Crystal, Symmetry, Theory, DD-r²SCANH Eg(min. direct) − Eg(fundamental) [eV]
Si2O3S, Ima2, DD-r2SCANH, 0.02